Simulation summary

Task: estimate the r²SCAN result for CoPd2Ni5 in Immm.
Answer: heat of formation 0.07 eV/atom

Q: What does GGA-PBEsol give for the point defect P_O in Cs3MoO3F3 in R3 (sublattice concentration 1/9)?
A: The total magnetic moment per cell is 1 μB and the maximum local spin moment is 0.461 μB.

Task: estimate the HSE12 result for the (100) surface of Y5SiSe5 in C2/m (6.1 Å film).
Answer: electronic DOS in a window of about ±0.2 eV centered on the Fermi energy 0.173 states/eV per atom

Task: estimate the MS-B86bl result for ScHf2NiCu2Al3 in Amm2.
Answer: electronic DOS in a window of about ±0.4 eV centered on the Fermi energy 0.589 states/eV per atom